DFT results

| compound | symmetry | case | method | result |
|---|---|---|---|---|
| hexagonal boron nitride | - | S substitutional on N | r²SCAN+rVV10 | Bader charge on S for defect charge state q = +1 -1.38 e; Bader charge on S for defect charge state q = 0 -1.49 e; Bader charge on S for defect charge state q = -1 -1.53 e |
| ScAl7N8 | Cm | S on N's site, an ordered alloy, on the 2a site with 4 Al neighbours at a mean 1.94 Å | r²SCAN | Bader charge on S for defect charge state q = +1 -1.72 e |
| zinc-blende InP | F-43m | S on P's site | r²SCAN+rVV10 | Bader charge on S for defect charge state q = +1 -0.99 e |
| indium antimonide-I | - | S substitutional on Sb | r²SCAN+rVV10 | Bader charge on S for defect charge state q = +1 -0.97 e |
| monoclinic zirconia | #14 | S substitutional on O, 4e site, 3 Zr + 1 O neighbors, mean distance 2.21 Å | r²SCAN | Bader charge on S for defect charge state q = +6 2.59 e; Bader charge on S for defect charge state q = +4 1.19 e; Bader charge on S for defect charge state q = +2 -0.11 e; Bader charge on S for defect charge state q = 0 -1.14 e; Bader charge on S for defect charge state q = -2 -1.27 e |
| α-alumina | - | S substitutional on O | r²SCAN | Bader charge on S for defect charge state q = +4 0.99 e; Bader charge on S for defect charge state q = +2 -0.50 e; Bader charge on S for defect charge state q = +1 -1.12 e; Bader charge on S for defect charge state q = 0 -1.67 e |
| sphalerite zinc selenide | - | S substitutional on Se | r²SCAN | Bader charge on S for defect charge state q = 0 -0.96 e |
| rhombohedral yttrium oxyfluoride | #166 | S substitutional on O | r²SCAN | Bader charge on S for defect charge state q = +6 2.63 e; Bader charge on S for defect charge state q = +4 1.07 e; Bader charge on S for defect charge state q = +2 -0.18 e; Bader charge on S for defect charge state q = 0 -1.27 e; Bader charge on S for defect charge state q = -1 -1.29 e; Bader charge on S for defect charge state q = -2 -1.31 e |
| HfZrO4 | P21 | S on O's site, an ordered alloy, on the 2a site with 2 Zr + 1 Hf + 1 O neighbours at a mean 2.21 Å | r²SCAN | Bader charge on S for defect charge state q = +4 1.14 e; Bader charge on S for defect charge state q = +2 -0.11 e; Bader charge on S for defect charge state q = 0 -1.13 e |
| diamond-cubic germanium | #227 | substitutional S impurity | r²SCAN | Bader charge on S for defect charge state q = +2 -0.75 e; Bader charge on S for defect charge state q = +1 -0.73 e; Bader charge on S for defect charge state q = 0 -0.71 e |